Calculations on $\mathrm{Ag_{Cu}}^{×}$ in AgCu$_{2}$VSe$_{4}$ (P-42m) (32-atom cell, from the pure elements) with r²SCAN+rVV10 yield a formation enthalpy of 0.71 eV.

With r2SCAN meta-GGA, we obtain for $\mathrm{v_{Al}}^{×}$ in Mn$_{4}$AlSnC$_{2}$ (P-6m2) (32-atom cell, from the pure elements) (remark: not the ground state) a formation enthalpy of 2.22 eV.

With r2SCAN meta-GGA, we obtain for a neutral In vacancy (site 2 of 2) in Ti12PtIn3 (P4/mmm) (32-atom cell, from the pure elements) a formation enthalpy of 3.82 eV.

With r2SCAN meta-GGA, we obtain for a neutral V vacancy in V2NiAu (P4/mmm) (32-atom cell, from the pure elements) a formation enthalpy of 1.71 eV.